Q: What does RS-DDH give for CsRbLi₂Hg₂Se₄ [Cmm2, no. 35]?
A: The theoretical bandgap energy is 3.43 eV.